Calculated properties

Q: What does PBE give for MoRu in P4/mmm?
A: The density of states within about 0.2 eV of the Fermi level is 1.087 states/eV per atom and the mean Fermi velocity is 5.875 10⁵ m/s.

Q: What does RPBE give for RuPdGe2 in #31 (under biaxial strain of -0.75% in the (100) plane)?
A: The energy relative to the unstrained cell is 1.547 meV/atom and the mean in-plane stress, positive in tension is -2.019 GPa.

Task: estimate the PET-OMat-S (machine-learned potential) result for HfZrNb2O8 in P2/m (-0.8% uniaxial strain along [001]).
Answer: volume 10.8 Å³/atom

Task: estimate the EAM (force field) result for Mg3Al4 in #12 (remark: doubtful: it relaxed to a cell whose proportions differ from the given one's by over 8%).
Answer: lowest optical phonon at the zone centre (negative if imaginary) 85.03 cm⁻¹

Q: What does HSEsol give for SrRu2GeO6 in #123 (at a pressure of 2 GPa)?
A: The calculated band gap is 0.00 eV.

Q: What does r2SCAN give for Ti2VCN2 in #5 (atomic ordering with Imm2 symmetry)?
A: The density of states within about 0.4 eV of the Fermi level is 0.446 states/eV per atom.

Q: What does PBEsol give for Cs2ScAgCl6 in P4/mmm?
A: The hole mass (harmonic mean over directions) is 0.838 m_e.

Task: estimate the WC result for SiO2 in #46.
Answer: electron effective mass 1.29 m_e
Experiment gives SiO2 (amorphous) an electron mass of 0.5 m_e (film, tunnelling effective mass, thermally grown thin oxide, Fowler-Nordheim tunnelling).

Q: What does PBE give for TaSiC2 in #186?
A: The lowest optical phonon at the zone centre (negative if imaginary) is 65.50 cm⁻¹.

Q: What does PBEsol give for BaSrTi2O6 in #225 (under biaxial strain of -1.5% in the (111) plane)?
A: The volume is 12.0 Å³/atom.

Q: What does r2SCAN give for ordered Hf0.4Ti0.6N in #139 (+2.25% axial strain in the [100] direction)?
A: The density of states within about 0.2 eV of the Fermi level is 0.370 states/eV per atom.

Task: estimate the PBE result for Sc2YAl3O9 in #65 (at a pressure of 6 GPa).
Answer: longest distance from Al to its first shell of neighbours 1.845 Å and change in volume -3.076 %